Calculations on AuCuSr3 (No. 12) with r²SCAN yield a PDOS(E_F) of strontium 4d orbitals per eV per atom of Sr of 0.74, a PDOS(E_F) of copper 3d orbitals per eV per atom of Cu of 0.047 and a PDOS(E_F) of gold 5d orbitals per eV per atom of Au of 0.033.
With r²SCAN, we obtain for Cu2Zr2GeSiAs2 (No. 115) a mean Bader charge on zirconium atoms of 1.60 e, a mean Bader charge on copper atoms of 0.11 e, a mean Bader charge on germanium atoms of -0.71 e, a mean Bader charge on silicon atoms of -0.53 e and a mean Bader charge on arsenic atoms of -1.10 e.
With r2SCAN+rVV10, we obtain for GaScBa2Te5 (No. 36) a valence-band separation E_v1 − E_v2 of 0.00 eV.
Calculations on CuCr2Te4 (Fd-3m) with r2SCAN+rVV10 yield a mean Bader charge on copper atoms of 0.23 e, a mean Bader charge on chromium atoms of 0.98 e and a mean Bader charge on tellurium atoms of -0.55 e.